Simulation summary

With PET-OMat-S (machine-learned potential), we obtain for Zr4HfTaMo2C8 (space group C2/m) (biaxial ε∥ = -2%, (001) plane) an elastic strain energy of 15.86 meV/atom and an average of the two in-plane principal stresses (tension taken as positive) of -10.93 GPa.
Calculations on AgCd2GaO4 (space group C2) with HSE06 yield a calculated band gap of 1.10 eV.
Calculations on RhCu3Al3 (space group R3m) with PBEsol yield a density of states N(E) averaged over approximately EF ± 0.2 eV of 0.400 states/eV per atom.
Calculations on rhombohedral bismuth ferrite (space group R3c) (+6.75% [1-100]/[0001] shear strain) with PET-OMat-S+D3(BJ) (machine-learned potential) yield an elastic strain energy of 9.026 meV/atom and a shear stress of 3.183 GPa.
With r2SCAN, we obtain for Fe9Al2Zn (space group P-3m1) a B0 of 170 GPa.
With PBEsol, we obtain for cadmium metastannate (CdSnO3) (space group R32) (at the lattice parameters of ZnSnO3) (remark: doubtful) a relative permittivity εr (electronic contribution, averaged over directions) of 4.625 and a direction-averaged n(0) of 2.151.
With r2SCAN, we obtain for MgCd2Zn4Te7 (space group R3m) (at a pressure of 2 GPa) an orientationally averaged effective hole mass (harmonic average) of 0.326 m_e.
With HSE06, we obtain for BeCdSi2As4 (space group I-4) an E_f of -0.22 eV/atom.